crystal  space group  system  theory  remark  surface energy σ [J/m^2]
FeB-type ZrGe (001)  -  film thickness 13.4 Å  PET-MAD-S 1.6 (machine-learned potential)  -  1.38
GaAlNSb (010)  No. 9  film thickness 3.7 Å  LDA (VWN)  doubtful: it includes the strain energy of another functional's geometry  0.44
YH2Cl  P6/mmm  (11-20) surface, 7.6 Å film  PBEsol  -  0.55
NbMo₈ (110)  No. 139  film thickness 6.7 Å  r2SCAN+D3(BJ)  -  3.63